DFT results

At the HSE06+rVV10 on r2SCAN+rVV10 geometries level, one Ta atom on suspended monolayer 1H-MoS2 where the two S atoms of one column are both exchanged for O (remark: the same calculation in r2SCAN+rVV10 missed its lab check; a lower state that displaces an atom of the sheet isn't counted) shows a depth of the deepest binding site below the free-atom energy (positive if bound) of 5.64 eV and a relative energy of the deepest site (zero: adatom on pristine sheet) of -2.71 eV. According to RPBE on rescaled r2SCAN geometries, the Rh-O pair (Rh on Cu's site and interstitial O) in Cu (space group Fm-3m) (108-site supercell, 3.06 Å apart, sharing 3 host neighbours, O beside 6 Cu) (remark: not checked against measurements) has a binding energy Eb (positive values indicate an attractive interaction) of -0.065 eV. According to r2SCAN+rVV10, a single H atom on a freestanding 1H-WS2 monolayer with one S vacancy in the top surface (remark: barely checked against measurements) has an E(host) + E(free atom) − E(host + atom) at the lowest-energy site of 2.50 eV and an energy relative to ½ H2 (at its deepest site) of -0.17 eV. At the rev-vdW-DF2 on r2SCAN+rVV10 geometries level, lone silver adatom on suspended monolayer 1H-MoSe2 with one Mo vacancy and its entire first Se coordination shell of six atoms also vacant (remark: the same calculation in r2SCAN+rVV10 missed its lab check; the empty opening is metastable) shows a depth of the deepest binding site below the free-atom energy (positive if bound) of 3.87 eV and a relative energy of the deepest site (zero: adatom on pristine sheet) of -3.17 eV.